DFT results

HSE06 gives a neutral Se monovacancy (next to 4 Pb and 2 Sn) in Pb2S2SeSn (#6) (24-atom cell, μ_i = μ_i(pure element)) (remark: doubtful: it includes the strain energy of another functional's geometry) a formation energy of 2.2 eV.
r2SCAN gives a (110) film of Ca3SnSe4 (about 12 Å thick ({100} on the underlying cubic axes), with Mg for the outermost Ca) an ionization potential of 4.9 eV.
r2SCAN50 gives a neutral P monovacancy in CdLiPSe4 (#82) (periodic cell with 35 atoms) (remark: doubtful) a calculated widest gap near the Fermi level of 3.520 eV.
PBEsol predicts that the (10-10) face of AlCu3Nb2 (#194) (12.8 Å thick film) (remark: doubtful: a missing or small moment may come from starting with too little spin, or none) has a largest spin moment on one atom of 0.000 μB.